DFT results

| Compound | Space group | System | Functional | Remark | Result |
|---|---|---|---|---|---|
| C3H7NO2Se | P2_12_12_1 | - | LDA | doubtful | hole mass (harmonic mean over directions) 6.641 m_e |
| Mg2CdS2Te | Cmc2_1 | - | PBEsol | doubtful | hole mass (harmonic mean over directions) 0.518 m_e |
| RbCrS2O8 | P-3 | - | PBEsol | doubtful | hole mass (harmonic mean over directions) 8.813 m_e |
| BaCaBiBr | R-3m | - | PBEsol | - | hole mass (harmonic mean over directions) 1.358 m_e |
| CsKNH5 | Cm | - | SCAN | doubtful | hole mass (harmonic mean over directions) 7.030 m_e |
| AsSe | P21/c | at 6 GPa | r2SCAN+D3(BJ) | - | hole mass (harmonic mean over directions) 0.512 m_e |
| Mg3Hg2S5 | I-4m2 | in the Mg3Hg2Se5 lattice | PBEsol | - | hole mass (harmonic mean over directions) 0.446 m_e; shear modulus (Hill average) 19.22 GPa; Young's modulus (Hill average) 47.41 GPa; elastic constant C11 60.44 GPa; elastic constant C12 8.24 GPa |
| C22H12N2O2S | P-1 | - | PBEsol+D3(BJ) | doubtful | hole mass (harmonic mean over directions) 6.129 m_e |
| CsCdP3O6 | R3 | - | PBEsol | - | hole mass (harmonic mean over directions) 1.088 m_e; shear modulus (Hill average) 19.97 GPa; Young's modulus (Hill average) 51.35 GPa; elastic constant C11 52.80 GPa; elastic constant C12 27.17 GPa |
| YCuSTe | P2_1/c | - | PBEsol | - | hole mass (harmonic mean over directions) 0.422 m_e; shear modulus (Hill average) 35.07 GPa; Young's modulus (Hill average) 90.81 GPa; Poisson's ratio (Hill average) 0.295; longitudinal speed of sound in a polycrystal 4.391 km/s |
| ZrTiFe2Ir2Al2 | P-4m2 | - | r2SCAN | - | hole mass (harmonic mean over directions) 0.329 m_e |
| C2H12F6N6Ti | C2/m | +2.4% (001) biaxial strain, out-of-plane dimension fixed | rVV10 | doubtful | hole mass (harmonic mean over directions) 2.393 m_e |
| Kr | Fm-3m | - | rVV10 | doubtful | hole mass (harmonic mean over directions) 1.591 m_e |
| PbSnS2 | Amm2 | under biaxial strain of +0.5% in the (001) plane | rSCAN | - | hole mass (harmonic mean over directions) 0.219 m_e |
| ZnGa2S4 | P-3m1 | at p = 2 GPa | r2SCAN+D3(BJ) | - | hole mass (harmonic mean over directions) 0.558 m_e |
| wolframite-type MgWO4 | - | under uniaxial strain of -1% in the [010] direction | r2SCAN | doubtful: two programs disagree under PBEsol | hole mass (harmonic mean over directions) 2.416 m_e |
| S | P3_221 | at p = 1.5 GPa | rev-vdW-DF2 | - | hole mass (harmonic mean over directions) 1.384 m_e |
| CF2OS | P2_1/c | -2.25% (010) biaxial strain, out-of-plane dimension fixed | r2SCAN+D3(BJ) | doubtful | hole mass (harmonic mean over directions) 3.252 m_e |
| XeF2 | I4/mmm | under uniaxial strain of -1.5% in the [001] direction | mBEEF | - | hole mass (harmonic mean over directions) 1.996 m_e |
| Sc2In2Al3N7 | Cm | under uniaxial strain of -2.4% in the [010] direction | PBEsol | - | hole mass (harmonic mean over directions) 1.111 m_e; energy relative to the unstrained cell 5.177 meV/atom; uniaxial stress, positive in tension -6.683 GPa |
| Ca3OTe2 | P-3m1 | - | r2SCAN | - | hole mass (harmonic mean over directions) 0.378 m_e |
| Ge2Zn2S3Te | Cm | in the Ge2Sn2S3Te lattice | PBEsol | - | hole mass (harmonic mean over directions) 0.397 m_e |
| Mg2SbAs3 | Cmc2_1 | - | PBEsol+D3(BJ) | - | hole mass (harmonic mean over directions) 0.191 m_e |
| Mo2W2S7Te | P3m1 | - | rev-vdW-DF2 | - | hole mass (harmonic mean over directions) 1.227 m_e |